{"formula": "Li and Ta co-doped wurtzite AlN (16.7% and 16.7% of cation sites, respectively)", "case": "σ = 0, monodomain, single SQS configuration, Al32Li8Ta8N48", "xc": "DFT-LDA", "remark": "not checked against measurements; functionals disagree widely", "e33 [C m⁻²]": 4.20}